A Zn atom (neighbours O at 1.93, 1.94 and 2.02 Å; H at 1.71 Å; nearest metal Zn at 2.73 Å; 1.71 Å from the defect) at an O vacancy holding one H (charge +1; as H on metal; the missing O was bonded to 4 Zn; nearest metals Zn at 1.9 Å, Zn at 2.0 Å, Zn at 2.1 Å, Zn at 2.1 Å and Zn at 3.5 Å) in amorphous InZnO_x (In/Zn = 1/5) was studied in LAK on r2SCAN geometries (remark: such values missed their lab check; a learned potential made the glass), where its zinc-67 quadrupolar coupling C_Q equals -16.0 MHz and its electric-field-gradient (EFG) asymmetry η equals 0.18.
A Zn atom (bonded to 4 O; 2.59 Å from the defect) at interstitial H (charge -1; as a hydroxyl; nearest metals Ga at 2.5 Å, Ga at 2.6 Å, Zn at 2.6 Å, Zn at 2.9 Å and Zn at 3.4 Å) in amorphous GaZnO_x (Ga/Zn = 1/1) was studied in LAK on r2SCAN geometries (remark: such values missed their lab check; a learned potential made the glass; metals trap two of the electrons; includes a lasting rearrangement of the glass; the sign means little, as η is near 1), where its zinc-67 quadrupolar coupling C_Q equals -26.0 MHz.
A Zn atom (bonded to 4 O; to 3 O without the defect; 3.42 Å from the defect) at an O vacancy holding one H (charge +1; as H on metal; the missing O was bonded to 1 In and 3 Zn; nearest metals Zn at 1.9 Å, Zn at 2.0 Å, In at 2.3 Å, Zn at 2.6 Å and Zn at 3.4 Å) in amorphous In-Zn oxide (In:Zn = 1:2) was studied in HSE06 on r2SCAN geometries (remark: such values missed their lab check; a learned potential made the glass), where its zinc-67 quadrupolar coupling C_Q equals 25.7 MHz.
Within DFT-r2SCAN, a Zn atom (bonded to 4 O and 1 H; to 4 O without the defect; 1.84 Å from the defect) at interstitial H (charge -1; as H on metal; nearest metals Ga at 1.6 Å, Zn at 1.8 Å, In at 2.5 Å, Zn at 2.7 Å and Ga at 3.1 Å) in amorphous In-Ga-Zn-O (In:Ga:Zn = 4:1:1) (remark: such values missed their lab check; a learned potential made the glass; usually not the lowest form at this charge; includes a lasting rearrangement of the glass) is found to have a zinc-67 quadrupolar coupling C_Q of -17.6 MHz and an electric-field-gradient (EFG) asymmetry η of 0.44.
A Zn atom (bonded to 4 O; 2.96 Å from the defect) at interstitial H (charge -1; as H on metal; nearest metals Ga at 1.6 Å, Ga at 2.7 Å, Zn at 2.7 Å, Zn at 3.0 Å and Zn at 3.3 Å) in amorphous In-Ga-Zn-O (In:Ga:Zn = 1:2:1) was studied in LAK on r2SCAN geometries (remark: such values missed their lab check; a learned potential made the glass; usually not the lowest form at this charge), where its zinc-67 quadrupolar coupling C_Q equals 18.9 MHz.
A Zn atom (bonded to 4 O; to 5 O without the defect; 2.33 Å from the defect) at an O vacancy (charge +2; the missing O was bonded to 1 Ga and 3 Zn; nearest metals Zn at 2.3 Å, Zn at 2.8 Å, Zn at 3.3 Å, Zn at 3.3 Å and Zn at 3.6 Å) in amorphous GaZnO_x (Ga/Zn = 1/2) was studied in DFT-r2SCAN (remark: such values missed their lab check; a learned potential made the glass; includes a lasting rearrangement of the glass), where its zinc-67 quadrupolar coupling C_Q equals 33.4 MHz and its electric-field-gradient (EFG) asymmetry η equals 0.29.
Within DFT-r2SCAN, a Zn atom (bonded to 5 O; to 4 O without the defect; 2.64 Å from the defect) at interstitial H (charge -1; as a hydroxyl; nearest metals Zn at 2.4 Å, In at 2.5 Å, Zn at 2.6 Å, In at 2.8 Å and In at 3.1 Å) in amorphous InZnO_x (In/Zn = 2/1) (remark: such values missed their lab check; a learned potential made the glass; metals trap two of the electrons, and in HSE06 such forms are almost never as stable as charge +1; includes a lasting rearrangement of the glass) is found to have a zinc-67 quadrupolar coupling C_Q of 22.2 MHz and an electric-field-gradient (EFG) asymmetry η of 0.39.
A Zn atom (bonded to 4 O; 2.46 Å from the defect) at an O vacancy with one H 4.2 Å away (charge -1; as H on metal; the missing O was bonded to 2 In and 1 Zn; the metals nearest to the vacant site are In at 1.6 Å, In at 1.8 Å, Zn at 2.2 Å, Zn at 2.6 Å and In at 3.4 Å) in InGaZnO₄ (amorphous, low density, 5.24 g/cm³) was studied in LAK on r2SCAN geometries (remark: such values missed their lab check; a learned potential made the glass; metals trap two of the electrons, and in HSE06 such forms are almost never as stable as charge +1), where its zinc-67 quadrupolar coupling C_Q equals 20.7 MHz.
Within LAK on r2SCAN geometries, a Zn atom (bonded to 4 O; 3.08 Å from the defect) at an O vacancy (charge 0; the missing O was bonded to 2 Ga and 1 Zn; nearest metals Ga at 1.0 Å, Ga at 2.0 Å, Zn at 2.4 Å, Zn at 3.1 Å and Zn at 3.6 Å) in amorphous In-Ga-Zn-O (In:Ga:Zn = 1:3:6) (remark: such values missed their lab check; a learned potential made the glass) is found to have a zinc-67 quadrupolar coupling C_Q of -20.6 MHz.
A Zn atom (bonded to 5 O; 3.99 Å from the defect) at an O vacancy (charge +2; the missing O was bonded to 4 Ga; nearest metals Ga at 2.0 Å, Ga at 2.1 Å, Ga at 2.3 Å, Ga at 2.4 Å and Ga at 3.6 Å) in amorphous GaZnO_x (Ga/Zn = 5/1) was studied in HSE06 on r2SCAN geometries (remark: such values missed their lab check; a learned potential made the glass), where its zinc-67 quadrupolar coupling C_Q equals 29.4 MHz.
A Zn atom (bonded to 4 O; 2.52 Å from the defect) at interstitial H (charge +1; as a hydroxyl; nearest metals Zn at 2.3 Å, Ga at 2.4 Å, Zn at 2.5 Å, Ga at 2.7 Å and Ga at 3.2 Å) in amorphous GaZnO_x (Ga/Zn = 2/1) was studied in DFT-r2SCAN (remark: such values missed their lab check; a learned potential made the glass; includes a lasting rearrangement of the glass), where its zinc-67 quadrupolar coupling C_Q equals 28.5 MHz and its electric-field-gradient (EFG) asymmetry η equals 0.36.
Within DFT-r2SCAN, a Zn atom (bonded to 4 O; 3.75 Å from the defect) at interstitial H (charge +1; as a hydroxyl; nearest metals Zn at 2.4 Å, Zn at 2.5 Å, Zn at 2.5 Å, Zn at 2.6 Å and Zn at 2.6 Å) in amorphous GaZnO_x (Ga/Zn = 1/5) (remark: such values missed their lab check; a learned potential made the glass) is found to have a zinc-67 quadrupolar coupling C_Q of 19.9 MHz and an electric-field-gradient (EFG) asymmetry η of 0.84.